Computed values

ordered Al2Sn0.5Si0.5O5 [Amm2, no. 38]; LDA (remark: doubtful: it includes the strain energy of another functional's geometry); ΔH_mix relative to Al2SiO5 (Cmcm) and Al2SnO5 (Cmcm) 14.64 meV/atom
ZrPCl [P3m1, no. 156], oxygen-on-chlorine substitution, under +2.4% of biaxial strain in the (0001) plane, 1 in 9; optB88-vdW (remark: doubtful: it includes the strain energy of another functional's geometry); substitution energy -0.39 eV
diamond cubic elemental silicon(001) surface, 9.5 Å film, hydrogen-capped; HSE06@PBE; theoretical energy gap 1.96 eV; vs experimental value: bulk Si (cubic, Fd-3m): band gap 1.12 eV (298 K)
ordered BiSbS0.5Te0.5Se2 [Pm, no. 6]; PBE+D3(BJ); ΔH_mix relative to Bi2Sb2STe5 (Pm) and Bi2Sb2SSe5 (Pm) -5.705 meV/atom
ordered CaSnSi0.5Ge0.5O5 [C2, no. 5]; rigid-ion Morse (force field); bulk modulus 115 GPa
FePd [R-3m], (10-10) surface, 5.4 Å film; GGA-PBEsol; net spin moment 1.66 μB per atom
calcium metavanadate (CaV2O6) [C2/m, no. 12]; GGA-PBE; cell volume per atom 15.7 Å³ per atom
K2NaSbS4 [I-42m, no. 121]; r²SCAN; D_calc 2.713 g/cm3; avg. NN distance r_NN 2.631 Å; cell parameter a 7.775 Å; unit-cell edge length c 7.113 Å; average distance from Na to its 4 nearest neighbors 2.846 Å; average distance from K to its 4 nearest neighbors 3.213 Å
HfZr2SnO8 [P-42m, no. 111]; vdW-DF; electron effective mass m* 0.93 m₀
ordered GaTe0.5Se0.5 [R3m, no. 160], iodine-on-tellurium substitution, under -1% of biaxial strain in the (0001) plane (on the ordered crystal's own axes), 1 in 7; PBE+D3(BJ); cell parameter a 3.899 Å; unit-cell edge length c 24.53 Å; mean distance between the dopant and its 3 nearest neighbours 2.791 Å; change in cell volume per atom 0.147 %
ordered In0.4Ga0.4Al0.2P(11-20) surface [R3m, no. 160], 6.0 Å film; r²SCAN; E_vac − E_VBM 5.63 eV
Fe3NiAs2 [Pmn21]; GGA-PBEsol; density of electronic states g(E) within roughly 0.4 eV on either side of the Fermi level 0.883 states/eV per atom; spin polarization around the Fermi energy -44.66 %; largest atomic spin magnetic moment 1.779 μB